reduced-density amorphous InGaZnO4 (ρ = 5.24 g cm⁻³), O atom (bonded to 3 In and 1 Ga; 3.41 Å from the defect) at an O vacancy holding one H (charge -1; as H on metal; the missing O was bonded to 2 In and 1 Ga; nearest metals In at 1.6 Å, In at 2.0 Å, In at 2.9 Å, In at 3.5 Å and Ga at 3.5 Å) by DFT-r2SCAN (remark: such values missed their lab check; a learned potential made the glass; metals trap two of the electrons, and in HSE06 such forms are almost never as stable as charge +1) -> ¹⁷O quadrupole coupling constant (C_Q) -3.24 MHz, electric field gradient asymmetry parameter 0.81